{"formula": "hcp Zn", "sg": "No. 194", "case": "ε_[0001] = +2%, uniaxial", "xc": "DFT-PBEsol", "lowest zone-center optical phonon frequency (negative if imaginary) [cm^-1]": 66.32}
{"formula": "Cs2HfBr3I3", "sg": "R3m", "xc": "SevenNet-l3i5 (machine-learned potential)", "lowest zone-center optical phonon frequency (negative if imaginary) [cm^-1]": 15.11}
{"formula": "ZnCdTe2", "sg": "No. 156", "xc": "DFT (LDA)", "lowest zone-center optical phonon frequency (negative if imaginary) [cm^-1]": 33.47}
{"formula": "Cd2BeSe2Te", "sg": "No. 156", "xc": "PET-OMAD-S (machine-learned potential)", "lowest zone-center optical phonon frequency (negative if imaginary) [cm^-1]": 31.22}
{"formula": "BeTe3", "sg": "No. 113", "xc": "DFT-PBEsol", "lowest zone-center optical phonon frequency (negative if imaginary) [cm^-1]": 29.93}
{"formula": "GaSe", "case": "sheet, -3% uniaxial strain in its plane, at right angles to a shortest lattice vector", "xc": "MACE-MPA-0 (machine-learned potential)", "lowest zone-center optical phonon frequency (negative if imaginary) [cm^-1]": 57.56}
{"formula": "ZrHfSi2O8", "sg": "No. 119", "case": "(001) in-plane biaxial strain of -3%", "xc": "MACE-MPA-0 (machine-learned potential)", "lowest zone-center optical phonon frequency (negative if imaginary) [cm^-1]": 112.3}
{"formula": "Sc4AlN5", "sg": "Immm", "xc": "DFT-PBEsol", "lowest zone-center optical phonon frequency (negative if imaginary) [cm^-1]": 99.75}
{"formula": "4H-Ge", "sg": "No. 194", "xc": "DFT-r2SCAN", "lowest zone-center optical phonon frequency (negative if imaginary) [cm^-1]": 50.97}
{"formula": "SiGe", "sg": "No. 164", "case": "ε_[0001] = -3%, uniaxial", "xc": "Tersoff (force field)", "lowest zone-center optical phonon frequency (negative if imaginary) [cm^-1]": 80.43}
{"formula": "SnTiPb2O6", "sg": "No. 107", "xc": "MACE-MPA-0 (machine-learned potential)", "lowest zone-center optical phonon frequency (negative if imaginary) [cm^-1]": 31.23}
{"formula": "MgO", "sg": "No. 186", "xc": "MACE-MPA-0+D3(BJ) (machine-learned potential)", "lowest zone-center optical phonon frequency (negative if imaginary) [cm^-1]": 112.8}